At the r2SCAN+rVV10 level, V2O5 (space group C2/m) shows a convex hull distance ΔE_hull of 15 meV atom⁻¹, an E_coh of 5.94 eV per atom and a D_calc of 3.50 g/cm3. In the lab, V2O5 (orthorhombic, Pmmn) shows a cohesive energy of 3802 kJ/mol (atomization energy at 0 K). In the lab, V2O5 (rhombic, Pmmn) shows a density of 3.357 g/cm³ (291 K).

At the r2SCAN shifted to the HSE06 gap level, V₂FeRuAs₂ (space group Pm) shows a computed absorption threshold measured from the band-gap energy of 0.66 eV, a lowest photon energy with direct absorption coefficient α_dir ≥ 10 μm⁻¹ of 2.10 eV, a direct absorption coefficient at 589 nm of 11 per μm and an ideal PCE at 0.5 μm absorber thickness (direct transitions only) of 18.3 %.

At the r²SCAN level, ZrCu₈In₃ (space group R3m) shows a d_NN(Cu–Cu) of 2.49 Å, a nearest-neighbour Cu–In distance of 2.92 Å and a nearest-neighbour Zr–Cu distance of 2.92 Å.

At the r²SCAN level, Cu₆ZnFe₂Sn₃S₁₂ (space group I4̄) shows an elastic constant C16 of 0.4 GPa.

At the r²SCAN level, Ti₂IrIn (space group P4/mmm) shows a nearest-neighbour Ti–Ir distance of 2.69 Å and a d_NN(In–In) of 2.92 Å.

At the r²SCAN level, Ac₅As₂O₁₀Cl (space group C2/m) shows a Cl quadrupolar coupling constant C_Q (absolute value) of 6.51 MHz and a highest Cl NQR frequency of 3.56 MHz.

At the r²SCAN level, TaNb₂Fe (space group I4/mmm) shows a mean atomic volume of 16 Å³/atom.

At the r²SCAN level, Mo₂RhPt₆ (space group C2/m) shows a mean Mo Bader volume of 12.2 Å^3, a mean Rh Bader volume of 14.1 Å^3 and a mean Pt Bader volume of 16.1 Å^3.

According to r2SCAN+rVV10, Ag2HgI4 (space group P-42m) has a dE_g/dP of -40.6 meV/GPa, a computed dE_g/d ln V of 0.79 eV, a computed a_V (lowest direct gap) of 0.79 eV and a bulk modulus under hydrostatic loading of 19.4 GPa.

According to r²SCAN, BaMgZnS3 (space group Cmcm) has a ratio of bulk to shear moduli (K/G) of 1.85, a longitudinal sound velocity of 4.70 km/s, a shear sound velocity of 2.63 km/s, a mean sound speed of 2.93 km/s, a Debye temp. of 310 K and a minimum lattice thermal conductivity κ_min of 0.70 W m-1 K-1.

According to r²SCAN, CsNpBS₄ (space group P2₁/m) has a computed minimum direct energy gap of 0.80 eV and a computed band gap including spin-orbit coupling of 0.75 eV.

According to r2SCAN+rVV10, CsCu₂SbCl₆ (space group R3̄) has a mean atomic volume of 31 Å³/atom.

At the r²SCAN level, La₂Pt₄CuP₃ (space group P4̄m2) shows a nearest-neighbour Pt–P distance of 2.37 Å, a nearest-neighbour Pt–Cu distance of 2.46 Å and a nearest-neighbour La–Cu distance of 3.22 Å.

According to r²SCAN, RaInIO6 (space group P312) has an electron band mass of 0.48 m_e.

According to r²SCAN, PbPd₂O₄ (space group I4₁/a) has a free-carrier plasma frequency of 2.31 eV, a r.m.s. Fermi speed of 2.25 ×10⁵ m/s, a λ × ρ_0 of 22.7 ×10⁻¹⁶ Ω m², a min. plasma freq. of 1.64 eV, a ħω_p (max) of 2.58 eV and a ρλ along the most favorable axis of 18.0 ×10⁻¹⁶ Ω m².

At the r²SCAN level, SrRh₂Zn₂B (space group P4/mmm) shows an orbital-resolved DOS at E_F for Sr 4d (eV⁻¹ per Sr atom) of 0.87, an orbital-resolved DOS at E_F for Rh 4d (eV⁻¹ per Rh atom) of 0.28, an orbital-resolved DOS at E_F for Zn 3d (eV⁻¹ per Zn atom) of 0.009 and an orbital-resolved DOS at E_F for B 2p (eV⁻¹ per B atom) of 0.29.

At the r2SCAN+rVV10 level, SbAsTeSe₂ (space group R3m) shows a modulus of elasticity in shear of 23.4 GPa, a Young's modulus of 57.9 GPa, a Poisson's coefficient ν of 0.23, a D_calc of 5.97 g/cm3, a bulk modulus under hydrostatic loading of 32.1 GPa and a universal anisotropy index A^U of 1.8.

At the r²SCAN level, VSb₂ (space group I4/mcm) (remark: With all its spins parallel, the crystal lies 68 meV per spin above this order in r2SCAN, which is far less than in the model. So its spins don't follow the model, and none of these values can be relied on) shows an avg. spin mag. moment per V (own + induced) of 1.91 Bohr magnetons.

According to r²SCAN, Ni₆Cu₅Ga (space group Immm) has a ρλ figure of merit along the worst transport axis of 10.8 ×10⁻¹⁶ Ω m².

According to r²SCAN, BaAg2In (space group R-3m) has a mean atomic volume of 29 Å³/atom.

At the r²SCAN level, YAg5Zn7 (space group Imm2) shows a L* value of 88, an a* value of 2, a color parameter b* of 13 and a CIE 1976 a,b chroma of 13.

According to r²SCAN, RbTlGe₂F₆ (space group C2/c) has a Ge-site V_zz of -18.4 ×10²¹ V/m², a Ge quadrupolar asymmetry parameter η_Q of 0.14, a Ge quadrupolar coupling constant C_Q (absolute value) of 87.3 MHz and a highest Ge NQR frequency of 14.5 MHz.

According to r²SCAN, YRh₂In (space group Fm3̄m) has a mean Y Bader volume of 13.3 Å^3, a mean Rh Bader volume of 20.6 Å^3 and a mean In Bader volume of 17.3 Å^3.

According to r²SCAN, Rh₂RuO₆ (space group P4₂/mnm) has an elastic constant C11 of 311 GPa, an elastic constant C12 of 245 GPa, an elastic constant C13 of 188 GPa, an elastic constant C33 of 574 GPa, an elastic constant C44 of 119 GPa and an elastic constant C66 of 213 GPa.